We ran DFT (PBE) on EuCd2Sb2 (P-3m1) and found that its electronic DOS in a window of about ±0.4 eV centered on the Fermi energy is 0.578 states/eV per atom, its spin polarization ratio near the Fermi energy is 76.30 % and its maximum local spin moment is 6.619 Bohr magnetons. When ordered TiMo0.5W0.5Se4 (No. 187) (2 + 2 superlattice) is calculated with r²SCAN+D3(BJ), the electronic DOS in a window of about ±0.4 eV centered on the Fermi energy is 0.277 states/eV per atom. We ran DFT (PBE) on Fe2Co2PdPtNi2 (No. 160) (1 + 1 superlattice) and found that its electronic DOS in a window of about ±0.4 eV centered on the Fermi energy is 1.241 states/eV per atom, its spin polarization ratio near the Fermi energy is -66.00 % and its maximum local spin moment is 2.811 Bohr magnetons. When ordered Ti0.5Zr0.5N (No. 187) is calculated with TPSS, the electronic DOS in a window of about ±0.4 eV centered on the Fermi energy is 0.288 states/eV per atom. We ran DFT (PBEsol) on PtNiSiGe (No. 6) (1 + 1 superlattice) and found that its electronic DOS in a window of about ±0.4 eV centered on the Fermi energy is 0.289 states/eV per atom. We ran PBE+SOC on BaAsP (P6/mmm) (1 + 1 superlattice) and found that its electronic DOS in a window of about ±0.4 eV centered on the Fermi energy is 0.452 states/eV per atom. When TiNbRu4Al2 (No. 123) (1 + 1 superlattice) is calculated with PW91 (remark: doubtful: the average over energy may be far from the value at the Fermi level itself, and can even change the other way), the electronic DOS in a window of about ±0.4 eV centered on the Fermi energy is 0.388 states/eV per atom. When TaVNbCN2 (No. 38) (1 + 1 superlattice) is calculated with rSCAN, the electronic DOS in a window of about ±0.4 eV centered on the Fermi energy is 0.287 states/eV per atom. We ran WC on Ti2TaCrC2 (No. 194) and found that its electronic DOS in a window of about ±0.4 eV centered on the Fermi energy is 0.533 states/eV per atom, its spin polarization ratio near the Fermi energy is 2.38 % and its maximum local spin moment is 2.350 Bohr magnetons. When AuNiPdIn (No. 156) is calculated with DFT (PBEsol) (remark: doubtful), the electronic DOS in a window of about ±0.4 eV centered on the Fermi energy is 0.872 states/eV per atom. When NbSSe (No. 8) is calculated with DFT-LDA (remark: doubtful), the electronic DOS in a window of about ±0.4 eV centered on the Fermi energy is 0.650 states/eV per atom. We ran DFT (PBE) on IrCoSi2 (No. 26) and found that its electronic DOS in a window of about ±0.4 eV centered on the Fermi energy is 0.423 states/eV per atom. We ran r2SCAN meta-GGA on NbW2CrP2 (P4mm) and found that its electronic DOS in a window of about ±0.4 eV centered on the Fermi energy is 0.480 states/eV per atom. When PdPtTe2Se2 (No. 156) (1 + 1 superlattice) is calculated with DFT (PBE), the electronic DOS in a window of about ±0.4 eV centered on the Fermi energy is 0.387 states/eV per atom. When Be2Fe2CoNiSi2 (No. 115) (2 + 2 superlattice) is calculated with DFT (PBEsol), the electronic DOS in a window of about ±0.4 eV centered on the Fermi energy is 0.391 states/eV per atom. When ZrMoGe2Si2 (No. 38) is calculated with r²SCAN+SOC, the electronic DOS in a window of about ±0.4 eV centered on the Fermi energy is 0.370 states/eV per atom.